r2SCAN run on YCuZn2 (Cmcm) finished: states at the Fermi level = 0.48 per eV per atom
r2SCAN run on Sc6FeRu5 (Immm), Ru-99 Mossbauer data finished: mean isomer shift against Ru metal = -0.10 mm/s
HSE06 run on K2ReF6 (P42/mnm) finished: calculated band gap = 4.17 eV
r2SCAN+U shifted to the HSE06 gap run on Bi12FeO20 (I222) finished: calculated onset above band gap = 0.14 eV, onset of direct absorption at 10 per μm = 4.33 eV, direct absorption at 589 nm = 0.23 per μm, efficiency of an ideal solar cell 0.5 μm thick by direct absorption = 16.5 %
r2SCAN+U run on Na4CaFe4(PO4)6 (C2) finished: electrons per atom (filled shells, Fe 3d) = 5.6, band centre from the valence band top (filled shells, Fe 3d) = -5.85 eV, electrons per atom (filled shells, P 3p) = 1.0, band centre from the valence band top (filled shells, P 3p) = -4.95 eV, electrons per atom (filled shells, O 2p) = 5.1, band centre from the valence band top (filled shells, O 2p) = -2.75 eV
r2SCAN run on ZrPd6Zn (P4/mmm) finished: colour CIELAB (L*) = 82, colour CIELAB (a*) = -1, colour CIELAB (b*) = 3, colour CIELAB (C*) = 3
r2SCAN run on RuZnSn (I4/mmm), Sn-119 Mossbauer data finished: isomer shift against CaSnO3 or SnO2 (Sn) = 1.68 mm/s, quadrupole splitting (Sn) = 0.26 mm/s, field gradient Vzz (Sn) = -3.12 ×10²¹ V/m², field gradient's asymmetry (Sn) = 0.00
r2SCAN run on Mg3AuGa3Ge2 (P-62m) finished: volume = 18.2 Å³ per atom
r2SCAN+rVV10 run on KTlCu2Br4 (I222) finished: mean Bader basin volume (K) = 21.0 Å³, mean Bader basin volume (Tl) = 30.1 Å³, mean Bader basin volume (Cu) = 18.2 Å³, mean Bader basin volume (Br) = 35.6 Å³
r2SCAN+rVV10 run on Cu2ZrS3 (P21/m) finished: electron effective mass = 0.88 electron masses
r2SCAN run on In2SnTe4 (P-42m) finished: r2SCAN gap without the coupling = 0.14 eV
HSE06 run on SrZn2(AsO4)2 (P21/c) finished: calculated least direct gap = 5.08 eV, calculated band gap with spin-orbit coupling = 5.08 eV
r2SCAN run on Na3TcN3 (P21/c) finished: mean Bader charge (Na) = 0.85 e, mean Bader charge (Tc) = 1.63 e, mean Bader charge (N) = -1.40 e
r2SCAN run on Mg3Ir2Si (Fd-3m) finished: absorption of a small sphere in water (400 to 700 nm) = 12 μm²/μm³, absorption of a small sphere in water (700 to 1350 nm) = 5.7 μm²/μm³
r2SCAN run on YMg5Pt (Cmcm) finished: interband ε2 (0.5 eV) = 93, interband ε2 (0.75 eV) = 84, interband ε2 (1 eV) = 59, interband ε2 (1.25 eV) = 39, interband ε2 (1.5 eV) = 26, interband ε2 (2 eV) = 15
r2SCAN run on NpSbS (P4/nmm) finished: states at Fermi level with spin-orbit coupling = 0.06 per eV per atom